First-principles data

Compound, System, Functional, Remark, Δz of Pd from the topmost clean-surface atoms (positive outward) [Å], Deviation of the palladium atom from the regular lattice position [Å], Closest palladium–silicon contact distance [Å], Closest palladium–nickel contact distance [Å], Bader charge of the palladium atom [e], Maximum displacement of the host atoms [Å]
"Pd_Si in NiSi(010) (Ni/Si-terminated, site depth 1.6 Å)", b < a < c setting, rev-vdW-DF2, a host atom moved far off its site, -1.29, 0.62, 2.34, 2.48, -0.52, 1.39